Computed values

At the HSE06 on r2SCAN geometries level, an In atom (bonded to 5 O; 2.85 Å from the defect) at interstitial H (charge -1; as a hydroxyl; nearest metals Zn at 2.4 Å, Zn at 2.6 Å, In at 2.8 Å, In at 2.8 Å and In at 2.9 Å) in amorphous form of InGaZnO4 (remark: such values missed their lab check, which had only other elements; a learned potential made the glass; it may ionize in a larger cell; metals trap two of the electrons, and in HSE06 such forms are almost never as stable as charge +1) shows a ¹¹⁵In quadrupole coupling C_Q (eQV_zz/h) of -293 MHz.
At the HSE06//r2SCAN+rVV10 level, F adsorbed on clean diamond C(100)-2×1 with unbuckled dimers, 2.0 atoms/nm² (1.01 nm² surface cell) (remark: r2SCAN+rVV10 missed its lab check on level shifts; r2SCAN+rVV10's magnetism here may be an artefact) shows a highest occupied energy level of the slab with respect to vacuum of -6.66 eV and an absolute conduction band edge energy of the slab (vacuum scale) of -4.01 eV.
According to r²SCAN, O bound to the Si vacancy in orthorhombic RhSi (rhodium monosilicide) [Pnma, orthorhombic] (O uptake from H2O with H2 evolution, at a site bordered by 2 Si and 1 Rh, counting the cost of creating the vacancy by moving one Si to its elemental phase) (remark: not checked against measurements) has a dissolution energy neglecting zero-point vibrations of 4.01 eV and a ZPE-corrected solution energy of 3.77 eV.
According to PBE0-D3(BJ)//ωB97X-D3(BJ), gaseous Co(MeCp)H (name: hydrido(methylcyclopentadienyl)cobalt) (remark: the doublet is spin-contaminated, so the true gap may differ much) has an electronic energy of the doublet relative to the quartet of 0.66 eV.
At the LC-ωPBE-D3(BJ)/SMD//B3LYP-D4 with no outer waters level, the aqueous-phase ligand exchange equilibrium [Cr(NH3)5(H2O)]³⁺ + NH3 ⇄ [Cr(NH3)6]³⁺ + H2O (remark: the same calculation in ωB97M-V/SMD missed its lab check; the method's mean absolute error on like measurements is 8.8 log units) shows a common logarithm of the equilibrium binding constant at 25 °C of 5.8.
At the PBEsol on HSE06 geometries level, As on Si's site next to interstitial N in 4H-SiC [P63mc] (4H polytype, charge +1, spin 1/2, on the quasi-cubic site of Si, about C1 symmetry) shows a combined contribution of all arsenic atoms to the net spin magnetisation of 0.01 electrons, a combined contribution of all carbon atoms to the net spin magnetisation of 0.79 electrons, a combined contribution of all nitrogen atoms to the net spin magnetisation of 0.09 electrons and a combined contribution of all silicon atoms to the net spin magnetisation of 0.12 electrons.
According to r2SCAN+rVV10, a free-standing (001) slab of polar orthorhombic (Pca21) Hf0.5Zr0.5O2 with 6 cation layers (adsorbed OH⁻/H⁺ pairs at 1 per 26 Å² (anion on the positive face, cation on the negative), alternately stacked Hf and Zr planes, polar direction parallel to c) (remark: not checked against measurements) has a percentage change from bulk in the separation of cation layers 1 and 2 (labelled from the positively polarised face) of -4.0 %, a percentage change from bulk in the separation of cation layers 2 and 3 (labelled from the positively polarised face) of -0.5 %, a percentage change from bulk in the separation of cation layers 3 and 4 (labelled from the positively polarised face) of -0.5 %, a percentage change from bulk in the separation of cation layers 4 and 5 (labelled from the positively polarised face) of 0.4 % and a percentage change from bulk in the separation of cation layers 5 and 6 (labelled from the positively polarised face) of -1.3 %.
At the transition-state theory on r2SCAN on r2SCAN+rVV10 geometries level, one Ar atom in amorphous HfO2 network (remark: not checked against measurements; a learned potential made the glass; uncertain by an order of magnitude or more; a real film may be far more permeable; in some cells a lower path may be missing) shows a common logarithm of the infinite-dilution permeability in mol m⁻¹ s⁻¹ Pa⁻¹ at T = 25 °C (median of 5 supercells) of -108.6, a common logarithm of the infinite-dilution permeability in mol m⁻¹ s⁻¹ Pa⁻¹ at T = 200 °C (median of 5 supercells) of -73.8 and a common logarithm of the infinite-dilution permeability in mol m⁻¹ s⁻¹ Pa⁻¹ at T = 400 °C (median of 5 supercells) of -56.1.
According to PBEsol ΔSCF on HSE06 geometries, an Al atom (bonded to 4 O at 1.70 to 1.80 Å; 2.3 Å from the defect's centre; at the interface) at interstitial H (charge +1; 1.5 Å into the amorphous SiO2 from the interface) in a stack of bilayer of a-Al2O3 on top of a-SiO2 (remark: atoms' shifts narrowly missed their lab check; one small model of the interface; includes a wider rearrangement of the stack; the frozen core made Al's shifts 12% off in test molecules; not converged with the cell's size) has a XPS binding-energy shift of Al 2p from the same atom's defect-free value of 0.34 eV and an initial-state term of ΔEB(Al 2p) relative to the same atom in the defect-free model of 0.28 eV.
According to B3LYP-D4/C-PCM, the second transition state in the aqueous oxidation of the Si-Si bond of SiH2(OH)-SiH(SiH3)2 (a cluster model of silicon) by H2O2 (3 further explicit waters, etchant at 1 mol/L, multistep oxidation; at this point: 2 H transfers) has an internuclear distance of the scissile Si–Si bond to the leaving group of 2.359 Å and a magnitude of the unstable-mode frequency of 454 1/cm.
According to HISS, a substitutional palladium dopant (Pd(Si)) in elemental silicon-I (spin state with total moment 1 μB for defect charge +1 and 0 μB for defect charge 0) (remark: the spin is unsure; a lower electronic state was found; the carrier changes its orbital on the way; such barriers missed their lab check, and real ones can be far lower) has a classical barrier to hole trapping by the defect in charge state 0, from configuration-coordinate curves of 0.15 eV and a non-radiative hole-capture barrier by Marcus theory, starting from charge state 0 of 0.09 eV.
According to rev-vdW-DF2, Se_Sn in free-standing puckered monolayer SnSe (remark: the same atoms are lower as another defect; not checked against measurements) has a neutral-defect formation energy with μ_Se from solid Se and μ_Sn from α-Sn of 1.85 eV, a formation energy in charge state 0 with the chemical potentials at the Sn-rich limit of 2.54 eV and a formation energy in charge state 0 with the chemical potentials at the Se-rich limit of 1.17 eV.
According to LAK with a full core hole on r2SCAN geometries, an O atom (neighbours Ga at 1.87 Å (which has 4 O), Ga at 1.92 Å (3 O), In at 2.09 Å (5 O); 2.3 Å from the defect) at an O vacancy (charge 0; the missing O was bonded to 1 In, 1 Ga and 1 Zn; nearest metals Ga at 1.4 Å, Zn at 1.6 Å, In at 2.4 Å, Ga at 3.1 Å and In at 3.4 Å) in amorphous In-Ga-Zn oxide (In:Ga:Zn = 1:3:2) (1 eV broadening, energy scale calibrated to ZnO's measured peak) (remark: such values missed their lab check; a learned potential made the glass) has an O K-edge XANES onset energy at σ = 0.25 Mb of 531.41 eV, an O K-edge XAS intensity-weighted average energy (IWAE, 528–548 eV) of 538.61 eV, an O K-edge XAS peak position (1st of 3 peaks) of 534.5 eV, an O K-edge absorption peak energy (2nd of 3 peaks) of 539.2 eV and a hν at O K-edge XAS peak 3 of 3 of 546.3 eV.
According to ωB97M-V//ωB97X-D3(BJ), the gas-phase dissociation Hf(OEt)⁺ → Hf + OEt⁺ (rearranged) (remark: not checked against measurements; an atom's spin-orbit lowering may be too small) has a dissociation energy (T = 0 K) of 5.39 eV.
According to HSE06 ΔSCF on r2SCAN geometries, an O atom (of a hydroxyl; neighbours Ga at 1.90 Å (which has 4 O), Zn at 2.14 Å (4 O), Zn at 2.33 Å (4 O); H at 0.989 Å; 0.99 Å from the defect) at interstitial H (charge +1; as a hydroxyl; nearest metals Ga at 2.4 Å, Ga at 2.6 Å, Zn at 2.6 Å, Zn at 2.6 Å and Zn at 2.6 Å) in amorphous gallium-zinc oxide (1:1 Ga:Zn) (remark: a learned potential made the glass; includes a lasting rearrangement of the glass; without the cell's charged background, about 0.2 eV higher per unit of positive charge) has an O 1s chemical shift in binding energy, referenced to the average of all O sites in the defect-free film of 1.18 eV.
According to r2SCAN with semicore states, an In atom (bonded to 6 O at 2.11 to 2.27 Å) in amorphous In-Ga-Zn oxide (In:Ga:Zn = 2:2:1) (defect-free, quenched sample 5) (remark: such values missed their lab check, which had only other elements; a learned potential made the glass) has a ¹¹⁵In quadrupole coupling C_Q (eQV_zz/h) of -139 MHz.
At the PBE0-D3(BJ)/SMD//B3LYP-D4 level, the splitting of SiH2(GeH3)-GeH3 (model cluster for SiGe) at its Si–Ge bond by the OH⁻ anion together with the N(CH3)4⁺ cation in aqueous medium (microsolvated by 3 additional H2O, c(preassociated etchant) = 1 mol/L, associative path) (remark: this method missed its lab check; a structure keeps a stray imaginary mode; the vibrations don't confirm a saddle) shows a ΔG_TS1 relative to the sum of the isolated reactants (Si–O bond making, T = 25 °C) of 50.7 kJ/mol.
At the PBEsol ΔSCF on r2SCAN+rVV10 geometries level, an In atom (bonded to 3 C, and to O of the surface) of intact adsorbed InMe3 on α-cristobalite SiO2(101) with 4.9 single silanols per nm² (coverage 0.61 per nm²) (remark: its lab check passed, but had no case like this; its calibration, in a metal, may not carry over) shows an In 3d5/2 core-level binding energy (CLBE, from the surface's pre-adsorption vacuum level, aligned to one measured peak) of 449.46 eV.
At the r²SCAN level, a Ge DB (Si3≡Ge•) near the relaxed-Si0.75Ge0.25(001)/SiO2 interface (0.5 Å into the Si0.75Ge0.25 from interface 2, total charge 0, reaction: Ge• + H2 → Ge-H + H) (remark: one path at one site in one model; the released atom ends up bonded, not free; the same calculation in HSE06 missed its lab check) shows a reverse energy barrier of 0.88 eV.
At the r²SCAN level, a Ga atom (bonded to 4 O; 3.66 Å from the defect) at an O vacancy holding one H (charge -1; as H on metal; the missing O was bonded to 2 Ga and 1 Zn; nearest metals Ga at 1.2 Å, Ga at 1.8 Å, Zn at 2.5 Å, Ga at 3.3 Å and Ga at 3.3 Å) in amorphous gallium-zinc oxide (5:1 Ga:Zn) (remark: such values missed their lab check; a learned potential made the glass; metals trap two of the electrons, and in HSE06 such forms are almost never as stable as charge +1) shows a ⁷¹Ga quadrupolar coupling constant C_Q of 16.0 MHz and a η (EFG) of 0.22.
According to ωB97X-D3(BJ), the gas-phase abstraction Rh(acac)3 + OH → Rh(CH3C(O)CHC(CH2)O)(acac)2 + H2O (acac: acetylacetonate) has a ΔS of reaction at 1 bar and 298 K of 16.8 J/(mol K) and a change in zero-point energy on reaction of -1.4 kJ/mol.
According to HSE, a nitrogen vacancy (V(N)) in β-trisilicon tetranitride [P6_3/m, hexagonal] (on N bonded to 3 Si at 1.73 Å on average, magnetization 1 μB per cell at charge +2 and 0 μB per cell at charge +1) (remark: one charge is never the lowest (negative U); from an extrapolated curve; such values missed their lab check) has an E_rel (q = +2, from the q = +1 geometry) of 1.26 eV and a S (q = +2, from the q = +1 geometry) of 34.
At the rev-vdW-DF2 level, the reaction AlH(CH3)2F* + RhF5* → Rh(CH3)F5* + AlH(CH3)F* on Al/Rh-terminated RhAl(110) (remark: this method puts whole depositions too far uphill; a pose with a barely broken bond is lower) shows a reaction energy at infinite separation of the adsorbed species of 0.70 eV.
According to scalar-relativistic LDA, an isolated pair of neutral Pd and Hf atoms (lowest electronic state found, classical scattering by the repulsive part of the potential, by centre-of-mass energy) (remark: not checked against measurements) has a transport cross-section σtr at E = 100 eV of 4.77 Å², a transport cross-section σtr at E = 300 eV of 3.22 Å², a transport cross-section σtr at E = 1000 eV of 1.92 Å² and a transport cross-section σtr at E = 3000 eV of 1.09 Å².
According to HSE, La3Ta2N6 [I4/mmm] (r2SCAN structure) has a specific Sharvin conductance, (001) plane of 0.0150 ×10¹⁵ S/m², a specific Sharvin conductance, (100) plane of 0.227 ×10¹⁵ S/m², a specific Sharvin conductance, (110) plane of 0.243 ×10¹⁵ S/m², a specific Sharvin conductance, (101) plane of 0.223 ×10¹⁵ S/m² and a specific Sharvin conductance, (111) plane of 0.241 ×10¹⁵ S/m².
According to r²SCAN, silicon diffusion via vacancies in tetragonal AlTiN2 [I4_1/amd, tetragonal] (ordered alloy, substitutional on the N site, paired with a N vacancy) (remark: not checked against measurements; activation energies built on it missed their lab check) has an activation energy for migration in three dimensions of 3.63 eV and a highest saddle-point energy for solute jumps, relative to the most stable solute–vacancy pair of 1.29 eV.
According to transition-state theory on optB88-vdW//r2SCAN+rVV10, the reaction HfCl4 → HfCl3* + Cl* at a full inhibitor layer of 3-hexyne (bound by hexyne → C6H9* + ½ H2; 3.2 per nm²), less one molecule per cell, on clean ruthenium (0001) surface (1.57 nm² supercell, gas pressure 10 Pa) (remark: not checked against measurements; from a constrained structure, not a true saddle; the top may be a constrained point on the way into the layer; with estimated vibrations) has a kB T² d ln k/dT for the reaction from the adsorbed state at 250 °C of 0.38 eV, a log10 of the forward rate constant from the adsorbed state (s⁻¹) at 250 °C of 9.3, a log10 of the back-reaction rate constant in s⁻¹ at 250 °C of 5.3 and a log10(r_fwd / s⁻¹) per site at 250 °C, reverse reaction neglected of 0.9.
According to PBEsol with a finer k-mesh on r2SCAN+rVV10 geometries, a short-circuited IrAl/PbTiO3/IrAl (001) heterostructure with Ir-terminated IrAl and with PbTiO3 in the tetragonal P4mm phase (16 cation planes thick, ending in TiO2 below and PbO above, CsCl-type IrAl strained to fit the film, abrupt single-domain model) (remark: not checked against measurements; the electrode is strained by up to 8.3%) has an energy difference between polarization states (up minus down) of -0.59 J m⁻².
According to r2SCAN+rVV10, a 5-layer stack of BN in Ab Bc Ca Ac Ba stacking (sites lettered from the bottom, anions in capitals) (remark: not checked against measurements) has an atom-averaged electrostatic potential of layer 5 minus that of layer 4 (counting from the bottom) of -142.2 mV and an areal density of electrons transferred upward from layer 4 to layer 5 of 3.29 ×10¹² cm⁻².
According to r2SCAN+rVV10 + harmonic transition-state theory on rescaled rev-vdW-DF2 geometries and vibrations, H diffusion into the Cu(111) surface (θ_H = 2.0 atoms/nm², lowest subsurface minimum ≤ 2.15 Å deep → lowest minimum 2.15–4.3 Å deep, tunneling excluded) has a base-10 logarithm of the rate constant in s⁻¹ at 200 °C of 8.1, a base-10 logarithm of the rate constant in s⁻¹ at 300 °C of 9.0 and a base-10 logarithm of the rate constant in s⁻¹ at 400 °C of 9.5.
At the RPBE on r2SCAN geometries level, platinum diffusion via vacancies in tetragonal WSi2 (tungsten silicide) [I4/mmm, tetragonal] (substituting for W, as a complex with a vacant W site) (remark: not checked against measurements; an upper bound; activation energies built on it missed their lab check) shows a migration barrier within the (001) plane of 6.24 eV, an upper-bound activation energy for migration in three dimensions of 7.12 eV and a highest saddle-point energy for solute jumps, relative to the most stable solute–vacancy pair of 2.79 eV.
At the HSE06-D3(BJ)//r2SCAN+rVV10 level, H2 adsorbed on AlN(0001) (3 NH2 + 1 NH3 on every four surface Al atoms) with the surface product of N-H* + MoO2Cl2 → N-MoO2Cl* + HCl (1.00 nm² supercell) (remark: not checked against measurements; the polar slab has an unscreened field; the precursor's own reaction is doubtful; the reference surface relaxed to a lower form) shows a non-dissociative adsorption energy (negative if bound) of -0.11 eV.